Computed values

Task: estimate the optB88-vdW//rev-vdW-DF2 result for the surface reaction HCOOH_ads → COOH_ads + H_ads on Ru(0001) with 9.8 × 10¹⁴ cm⁻² of preadsorbed CO (periodic surface cell of 1.02 square nanometres) (remark: the same calculation in rev-vdW-DF2 missed its lab check on clean surfaces' barriers; any barrier to entering the layer is left out).
Answer: transition-state energy relative to the gas-phase reactant -0.10 eV

Q: What does RPBE//rev-vdW-DF2 give for the dissociation of adsorbed NH3 into adsorbed NH2 and H on F-precovered Mo(110) (10.7 F atoms per nm²) (periodic surface cell of 1.12 square nanometres) (remark: the layer has a lower arrangement that the search missed; the barrier may be too high, as the path starts above the reactants' lowest state; any barrier to entering the layer is left out)?
A: The transition-state energy relative to the gas-phase reactant is 0.22 eV.

Q: What does RPBE//rev-vdW-DF2 give for the reaction SiH3OC(CH3)(CHC(CH3)(O))* → SiH2OC(CH3)(CHC(CH3)(O))* + H* on Rh(211) (remark: it probably has a faster way to split; the saddle is mainly another motion than the bond's breaking)?
A: The transition-state energy relative to the gas-phase reactant is -0.48 eV.

Task: estimate the rev-vdW-DF2 result for the reaction Ir(EtCp)(cod)* → Ir(cod)* + (EtCp)* on Ir(111) precovered with 0.6 (EtCp) per nm² (1.61 nm² cell, cod: 1,5-cyclooctadiene) (remark: this method missed its lab check on clean surfaces' barriers; a lower path, on which other bonds change too, may exist; any barrier to entering the layer is left out; the saddle is mainly another motion than the bond's breaking).
Answer: transition-state energy relative to the gas-phase reactant -0.06 eV